- TaRbB₂O₆ in Pmn2₁: DD-r2SCANH with spin-orbit coupling calculated band gap 6.9 eV
- ZnEuIO₆ in P312: DFT (r2SCAN) density 6.28 g/cm³, energy above competing phases -33 meV/atom, cohesive energy 3.92 eV/atom
- MnAs₂O₆ in P3̄1m: spin-polarised G0W0@r2SCAN margin from the conduction edge up to the lowest empty d level by G0W0 from r2SCAN 2.05 eV
- Au₂KO₄ in I4₁/a: DFT (PBE) density 7.28 g/cm³, energy above competing phases -20 meV/atom, cohesive energy 3.30 eV/atom, states at Fermi level 0.36 per eV per atom
- ZrCoP in Pnma: DFT (r2SCAN) net moment 0.0 μB/atom
- rock-salt InP in Fm-3m: DFT (r2SCAN) net moment 0.0 μB/atom
- CuSe₂O₅ (copper diselenite) in C2/c: DFT (PBE) density 3.87 g/cm³, energy above competing phases -24 meV/atom, cohesive energy 3.74 eV/atom
- Rb₄SiS₄ in P4̄2₁c: DFT (PBE) net moment 0.0 μB/atom